{"formula": "WC-type NbN", "sg": "P-6m2", "case": "under -0.8% of biaxial strain in the (0001) plane", "xc": "DFT-PBE", "density of states N(E) averaged over approximately EF ± 0.4 eV [states/eV per atom]": 0.121}
{"formula": "Ta2O5", "sg": "Cmmm", "case": "Nb substituting for Ta, 1 in 8", "xc": "PET-OMat-S (machine-learned potential)", "energy of substitution [eV]": 1.18}
{"formula": "silicon carbide (SiC)", "sg": "Pmma", "case": "(100)-oriented surface, 7.5 Å film", "xc": "DFT-PBEsol", "surface energy [J/m²]": 1.88, "observed": "SiC (phase not stated): mean surface energy = 2.8 J/m² (ceramic)"}
{"formula": "WMoSi4", "sg": "Cmmm", "case": "(100)-oriented surface, 4.5 Å film", "xc": "DFT-PBEsol", "WF [eV]": 4.32}